{"formula": "Sr2MnO2Cl2", "sg": "I4/mmm, No. 139", "case": "uniaxially strained by +1.6% along [001]", "xc": "PBEsol+SOC", "density of states within about 0.2 eV of the Fermi level [states/eV per atom]": 0.303, "largest spin moment on one atom [μB]": 4.073, "largest orbital moment on one atom, in size [μB]": 0.008}
{"formula": "Cu5Si (copper silicide)", "sg": "P-62m, No. 189", "xc": "DFT-PBEsol", "volume [Å³/atom]": 11.4}
{"formula": "intermetallic PdAu2In", "sg": "I-4m2, No. 119", "xc": "DFT-HSE06", "remark": "without LO-TO splitting", "top optical phonon [cm-1]": 152}
{"formula": "PTaO4", "sg": "Amm2, No. 38", "xc": "DFT-r2SCAN", "volume [Å³/atom]": 16.5}
{"formula": "ordered Cd0.25Hg0.5Zn0.25Te", "sg": "Amm2, No. 38", "xc": "DFT-HSE06", "calculated band gap [eV]": 0.72}
{"formula": "Zr2AsPTeSe", "sg": "Cm", "xc": "RPA@r2SCAN", "energy of mixing from Zr2As2TeSe and Zr2P2TeSe in the Imm2 structure [meV/atom]": 0.174}
{"formula": "intermetallic Zr2TiAu", "sg": "P4/mmm, No. 123", "xc": "PET-OMat-S (machine-learned potential)", "elastic constant C44 [GPa]": 74.23, "Poisson's ratio (Hill average)": 0.311, "longitudinal speed of sound in a polycrystal [km/s]": 4.393, "transverse speed of sound in a polycrystal [km/s]": 2.301, "elastic Debye temperature [K]": 281.8}
{"formula": "BaSnF6 (barium tin fluoride)", "sg": "R-3, No. 148", "xc": "DFT-r2SCAN", "energy of formation [eV/atom]": -3.37}